monoclinic CdHg3O4 in Pm, monoclinic | r²SCAN+D3(BJ) (remark: doubtful: the cell and its end members may not have kept one structure) | excess enthalpy over a mechanical mixture of Pnma HgO and Pnma CdO: 42.40 meV per atom
Cd5Hg3O8 in P1 | LDA (remark: doubtful: it includes the strain energy of another functional's geometry) | excess enthalpy over a mechanical mixture of Pnma HgO and Pnma CdO: -0.068 meV per atom